r²SCAN+rVV10//rev-vdW-DF2 run on reaction Ru(CH3NC(CH3)NCH2)(Me-amd)(CO)2* → Ru(Me-amd)(CO)2* + CH3NC(CH3)NCH2* on Ru/Si-terminated CsCl-type RuSi(110), Me-amd: N,N'-dimethylacetamidinate (remark: the same calculation in rev-vdW-DF2 missed its lab check) finished: activation barrier relative to the adsorbed reactant = 1.01 eV
RPBE//rev-vdW-DF2 run on elementary step SiHN(C(CH3)(NCH3))(CH3)* → SiN(C(CH3)(NCH3))(CH3)* + H* on the (10-15) surface of ruthenium finished: activation barrier relative to the adsorbed reactant = 0.02 eV
rev-vdW-DF2 run on formation of adsorbed 1,5-cyclooctadiene and O* from cyclo[CH(O)CH2CH2CHCHCH2CH2CH]* on Rh(211), cod: 1,5-cyclooctadiene (remark: this method missed its lab check) finished: activation barrier relative to the adsorbed reactant = 0.80 eV
RPBE//rev-vdW-DF2 run on cyclo[C(CHCH3)CHCHCHCHCH]* + * → cyclo[C(CHCH2)CHCHCHCHCH]* + H* over Mo(321) finished: activation barrier relative to the adsorbed reactant = 0.41 eV
RPBE//rev-vdW-DF2 run on elementary step O2* → 2O* on Ir(111) with an O precoverage of 5.8 × 10¹⁴ atoms/cm², surface cell area 1.03 nm² finished: activation barrier relative to the adsorbed reactant = 0.28 eV, transition-state energy relative to the separately adsorbed products = 1.81 eV, ΔE_a,app (covered − clean), with gas-phase reference states = 0.46 eV
RPBE//rev-vdW-DF2 run on the reaction MoOCl2* → MoOCl* + Cl* on Mo/Si-terminated tetragonal MoSi2(110) (remark: the saddle has no imaginary mode on a rigid slab; the top lies below the separated reactants or products) finished: activation barrier relative to the adsorbed reactant = -0.05 eV
rev-vdW-DF2 run on SiI3N(CH3)2_ads → SiI2N(CH3)2_ads + I_ads on silicon-terminated Mo3Si(110) (remark: this method missed its lab check; an adsorbate has partly split; DFT didn't follow the whole path) finished: activation barrier relative to the adsorbed reactant = 0.42 eV
RPBE//rev-vdW-DF2 run on the reaction Cu(dmap)* → Cu(CH3N(CH3)CH2CH(CH2)O)* + H* on Al-terminated θ-CuAl2(001), dmap: 1-dimethylamino-2-propoxide finished: activation barrier relative to the adsorbed reactant = 1.71 eV
r²SCAN+rVV10//rev-vdW-DF2 run on CH3NH* ⟶ CH3N* + H* at the Al-terminated (110) facet of γ-phase TiAl (remark: the same calculation in rev-vdW-DF2 missed its lab check; the slab's lower magnetic state isn't used) finished: activation barrier relative to the adsorbed reactant = 0.87 eV
r²SCAN+rVV10//rev-vdW-DF2 run on CH2NH(ads) → CH2N(ads) + H(ads) on ε-TaN(10-11) (N termination) (remark: the same calculation in rev-vdW-DF2 missed its lab check) finished: activation barrier relative to the adsorbed reactant = 1.59 eV, transition-state energy relative to the gas-phase reactant = -2.07 eV
optB88-vdW//rev-vdW-DF2 run on elementary step CNH2* → NH2* + C* on TaSi2(10-12) with Si termination (remark: the same calculation in rev-vdW-DF2 missed its lab check; the surface itself rearranges) finished: activation barrier relative to the adsorbed reactant = 1.11 eV
optB88-vdW//rev-vdW-DF2 run on elementary step cyclo[CH2CH2CH2CH2CH2CH]* → cyclo[CH2CH2CH2CH2CHCH]* + H* over Si-terminated WSi2(112) (tetragonal phase) (remark: the same calculation in rev-vdW-DF2 missed its lab check) finished: activation barrier relative to the adsorbed reactant = 1.75 eV
RPBE//rev-vdW-DF2 run on surface dissociation step CH3CCH* + * → CH3CC* + H* on Al/Co-terminated CoAl(110) finished: activation barrier relative to the adsorbed reactant = 0.94 eV, transition-state energy relative to the gas-phase reactant = -1.05 eV
optB88-vdW//rev-vdW-DF2 run on Al(C2H5)I2* → AlI2* + C2H5* on Al-terminated Al3Ta(110) (remark: the same calculation in rev-vdW-DF2 missed its lab check) finished: activation barrier relative to the adsorbed reactant = 0.77 eV, transition-state energy relative to the gas-phase reactant = -1.47 eV
rev-vdW-DF2 run on forward step Al(CH3CH(CH2)CH3)* → Al* + CH3CH(CH2)CH3* on the mixed Al/Ir-terminated IrAl(110) surface (remark: this method missed its lab check; a much lower path may exist) finished: activation barrier relative to the adsorbed reactant = 1.55 eV
r²SCAN+rVV10//rev-vdW-DF2 run on AlHCl_ads → AlH_ads + Cl_ads on aluminum-terminated Al3Ti(110) (remark: the same calculation in rev-vdW-DF2 missed its lab check) finished: activation barrier relative to the adsorbed reactant = 0.39 eV